First-principles data

Formula & System & Functional & Remark & Result \\
\hline
bare TiN(100) & inhibitor layer of aniline (bound by aniline → C6H6N* + ½ H2), 1.78 nm² cell & RPBE//r2SCAN+rVV10 & r2SCAN+rVV10 missed its lab check on layers' densities and losses; its electronic state is in doubt & saturation coverage, until sites run out or further molecules gain over 0.7 eV less than the first 4.5 molecules per nm² \\
bare Mo(110) & inhibitor layer of phenylphosphonic acid (bound by PhPO3H2 → PC6H6O3* + ½ H2), 1.54 nm² cell & r2SCAN+rVV10 & this method missed its lab check on layers' densities and losses & saturation coverage, until sites run out or further molecules gain over 2.0 eV less than the first 2.0 molecules per nm² \\
methylated amorphous SiO₂ as a model for SiOCH, with 2.8 Si–CH₃ nm⁻² and 1.4 OH nm⁻² & inhibitor layer of 1,2,4-triazole (bound by triazole + OH* → C2H2N3* + H2O), surface cell area 1.45 nm² & ωB97M-V//r2SCAN+rVV10 & r2SCAN+rVV10 missed its lab check on layers' densities and losses; another form might fill its gaps; one patch of a glass that a learned potential made; the slab may have a lower form; this layer may not form & saturation coverage, until sites run out or further molecules gain over 0.6 eV less than the first 0.7 molecules per nm² \\
clean (0001) facet of Ru & inhibitor layer of (dimethylamino)trimethylsilane (bound by SiMe3(NMe2) → SiC5H14N* + ½ H2), surface cell area 1.57 nm² & optB88-vdW//r2SCAN+rVV10 & r2SCAN+rVV10 missed its lab check on layers' densities and losses & saturation coverage, until sites run out or further molecules gain over 1.1 eV less than the first 1.9 molecules per nm² \\
amorphous HfO2 with 6.7 OH per nm² & inhibitor layer of pivalic acid (bound by tBuCOOH + OH* → C5H9O2* + H2O), 1.19 nm² cell & ωB97M-V//r2SCAN+rVV10 & r2SCAN+rVV10 missed its lab check on layers' densities and losses; one patch of a glass that a learned potential made & saturation coverage, until sites run out or further molecules gain over 1.0 eV less than the first 3.3 molecules per nm² \\
clean (111) facet of Cu & inhibitor layer of hexamethyldisilazane (bound by SiMe3(NHSiMe3) → Si2C6H18N* + ½ H2), surface cell area 1.48 nm² & RPBE//r2SCAN+rVV10 & r2SCAN+rVV10 missed its lab check on layers' densities and losses; the full layer is unfavourable at 200 °C and 100 Pa; this layer may not form & saturation coverage, until sites run out or further molecules gain over 0.5 eV less than the first 2.7 molecules per nm² \\
amorphous Al2O3 with 7.2 OH per nm² & inhibitor layer of octylphosphonic acid (bound by OctPO3H2 → OctPO3H2*), 1.11 nm² cell & optB88-vdW//r2SCAN+rVV10 & r2SCAN+rVV10 missed its lab check on layers' densities and losses; one patch of a glass that a learned potential made; some protons have moved; the slab has a lower form & saturation coverage, until sites run out or further molecules gain over 0.8 eV less than the first 4.5 molecules per nm² \\
amorphous WO₃ with 4.1 OH/nm² (model of the native oxide on W) & inhibitor layer of pyridine (bound by pyridine + H* → C5H6N*), surface cell area 1.46 nm² & r2SCAN+rVV10 & this method missed its lab check on layers' densities and losses; one more molecule would fit; one patch of a glass that a learned potential made; this layer may not form & saturation coverage, until sites run out or further molecules gain over 0.5 eV less than the first 1.4 molecules per nm² \\
wurtzite CoO(0001) with 5.7 bridging OH per nm² (a model of native cobalt oxide) & inhibitor layer of 3-hexyne (bound by hexyne + H* → C6H11*), surface cell area 1.40 nm² & r2SCAN+rVV10 & this method missed its lab check on layers' densities and losses; this layer may not form & saturation coverage, until sites run out or further molecules gain over 0.5 eV less than the first 2.8 molecules per nm² \\
clean (110) facet of W & inhibitor layer of 1-hexyne (bound by BuCCH → C6H9* + ½ H2), surface cell area 1.48 nm² & rev-vdW-DF2//r2SCAN+rVV10 & r2SCAN+rVV10 missed its lab check on layers' densities and losses; the full layer's count is a toss-up & saturation coverage, until sites run out or further molecules gain over 2.0 eV less than the first 6.1 molecules per nm² \\
Cu₂O(100) slab with 5.6 bridge-bonded OH per nm² (native Cu oxide model) & inhibitor layer of butanethiol (bound by BuSH + OH* → C4H9S* + H2O), surface cell area 1.43 nm² & HSE06-D3(BJ)//r2SCAN+rVV10 & r2SCAN+rVV10 missed its lab check on layers' densities and losses & saturation coverage, until sites run out or further molecules gain over 0.5 eV less than the first 5.6 molecules per nm² \\
hydroxylated m-ZrO₂(1̄11) surface (4.5 bridging OH/nm²) & inhibitor layer of trimethoxy(propyl)silane (bound by Si(nPr)(OMe)3 + H* → SiC5H13O2* + CH4O), surface cell area 1.33 nm² & optB88-vdW//r2SCAN+rVV10 & r2SCAN+rVV10 missed its lab check on layers' densities and losses; sensitive to the site & saturation coverage, until sites run out or further molecules gain over 1.0 eV less than the first 2.3 molecules per nm² \\